DFT results

crystal & symmetry & system & theory & remark & result \\
\hline
isolated Ar⁰–K⁰ atom pair & - & lowest electronic state found & scalar-relativistic r²SCAN & - & energy of the HOMO with the atoms 2.8 Å apart -2.39 eV; energy of the HOMO with the atoms 3 Å apart -2.41 eV; energy of the HOMO with the atoms 3.25 Å apart -2.45 eV; energy of the HOMO with the atoms 3.5 Å apart -2.48 eV \\
anatase TiO2 & I41/amd & Cu on Ti's site, charge +2, spin 5/2, about Cs symmetry, nucleus: O with 2 Ti at 1.92 to 1.94 Å and 1 Cu at 1.93 Å, 1.93 Å from the atom with the most spin & DFT-HSE06 & a lower, rearranged state exists & spin-up minus spin-down p occupation in the atom's PAW sphere 0.125 electrons \\
CsCl-type RuSi(110) with 6.7 Cl/nm² at its interface with another CsCl-type RuSi(110) & - & listed from the bottom up, close-packed rows parallel & DFT-PBEsol & the same calculation in r2SCAN missed its lab check; an idealized interface; the parted faces rebuild & W_sep,min 0.82 J/m^2 \\
α-silicon nitride & P31c & platinum substituting for silicon, on the 6c site with 4 N neighbours at a mean 1.74 Å, with the pure elements as reservoirs & r²SCAN with HSE06 band edges & not checked against measurements & formation energy (E_F = E_g/2) 8.02 eV; thermodynamically stable charge state at E_F = E_VBM + E_g/2 -1 e \\
antipolar Pbca phase of Hf₀.₅Zr₀.₅O₂ with 6.25% Ti substitution on the cation sublattice & - & clamped to the polar phase's (111) plane at +2% biaxial strain, in its own lowest orientation, one quasi-random Hf15Zr15Ti2O64 cell & HSE06 on r²SCAN+rVV10 geometries & not checked against measurements & relative energy (polar Pca2_1 film = 0) 17.5 meV per formula unit \\
gaseous SeCl(SMe)⁻ & - & doublet, anion of: chloro(methanethiolato)selenium & ωB97X-D3(BJ) & - & zero-point energy 1.087 eV; min. harmonic vib. freq. 68 1/cm; maximum harmonic wavenumber ν̃_max 3154 1/cm \\
monoclinic hafnium oxide & P2₁/c & titanium interstitial, in its lowest form at each charge & DD-r²SCAN & not checked against measurements & relaxation volume ΔV_rel of the +4 charge state, Fermi energy at the valence band edge 11.0 Å^3; relaxation volume ΔV_rel of the +4 charge state, Fermi energy at the conduction band edge 16.0 Å^3; change in formation energy per unit tensile biaxial strain in the (001) plane for charge state +4 with the Fermi level at the valence band maximum -183 meV/%; ∂E_form/∂ε for [100] uniaxial loading with free lateral relaxation, tensile strain positive, charge +4, Fermi energy at the VBM 27 meV/% \\
polar orthorhombic (Pca21) HfO2 with Al on 3.12% of the cation sites and Nb on 3.12% of the cation sites & - & stress-free, one quasi-random Hf30AlNbO64 cell & DFT-HSE06 & - & mean strain-clamped static permittivity, electronic plus ionic 21.9; static dielectric constant along the long a axis at fixed strain 18.8; ε_22(0), electronic plus ionic, at fixed strain 23.8; static relative permittivity ε_r along the polar c-axis at constant strain 23.0 \\
loss of H⁺ from [WO₂(C₂H₄NO₂)(OH)₂]⁻ to give [WO₃(C₂H₄NO₂)(OH)]²⁻ in aqueous solution & - & ligand, in any protonation state: glycinate & r²SCAN-D4/SMD//B3LYP-D4 with 12 explicit outer waters & the same calculation in ωB97M-V/SMD missed its lab check; the method's mean absolute error on like measurements is 2.6 log units & acid dissociation constant (pKa) at 25 °C 6.3 \\
Y₂CuGe₆ & Amm2 & r2SCAN structure, axes b < a < c & LAK & - & G/A (ballistic) across (001) 0.222 ×10¹⁵ S/m²; G/A (ballistic) across (100) 0.325 ×10¹⁵ S/m²; G/A (ballistic) across (010) 0.342 ×10¹⁵ S/m²; G/A (ballistic) across (110) 0.301 ×10¹⁵ S/m²; G/A (ballistic) across (101) 0.323 ×10¹⁵ S/m²; G/A (ballistic) across (011) 0.339 ×10¹⁵ S/m² \\
gas-phase dissociative ionization e⁻ + In(allyl)Me2 → In(allyl)Me⁺ + CH3 + 2 e⁻ & - & - & r²SCAN-D4//ωB97X-D3(BJ) & not checked against measurements & thermochemical threshold E_th(0 K) 8.35 eV \\
tantalum nitride & P6̄m2 & vacancy-mediated cobalt diffusion, on Ta's site, paired with a vacancy of Ta & optB86b-vdW on r²SCAN geometries & not checked against measurements & impurity–vacancy binding energy (positive if attractive) 0.45 eV \\